First-principles data

ordered InP0.5Sb0.5 (P-4m2), neutral Sb interstitial (Sb_i), supercell of 32 atoms / WC (remark: doubtful) / net spin moment of the cell: 0.406 μB / largest spin moment on one atom: 0.114 μB
Al5InN6 (P2/m), neutral Al vacancy (site 2 of 3), 24-atom cell / DFT-LDA / calculated widest gap near the Fermi level: 2.908 eV / calculated gap between filled and empty levels: 0.000 eV
hafnium zirconium sulfide (Hf2ZrS6), freestanding sheet / DFT-LDA / electron affinity: 5.48 eV
WMoS2Te2 (Cm) / rev-vdW-DF2 / calculated band gap: 0.90 eV